DFT results

rSCAN run on HfPbO3 (P4mm, No. 99) finished: electron band mass = 0.32 m0
GGA-PBEsol run on Mg4Zn2S3Te3 (P3m1) finished: electron band mass = 0.19 m0
HSE06 run on rhombohedral BiAlO3 (R3c), +2% biaxial strain in the (10-10) plane (remark: doubtful) finished: electron band mass = 0.35 m0
r²SCAN+D3(BJ) run on SnZr2SSe5 (Cm, No. 8) (remark: doubtful: the gap is so narrow that the bands may be inverted) finished: electron band mass = 0.43 m0
r²SCAN run on ScAsO3 (R3m, No. 160) finished: electron band mass = 1.16 m0
LDA run on As5P, atomically thin sheet, +1.5% biaxial strain in its plane finished: electron band mass = 0.07 m0
LDA run on ordered Ca0.5Ba0.5PTe1.5Se1.5 (P1, No. 1) (remark: doubtful: it relaxed to a cell whose proportions differ from the given one's by over 8%) finished: electron band mass = 0.52 m0
HSE06+D3 run on C7H8S (P21, No. 4) finished: electron band mass = 1.41 m0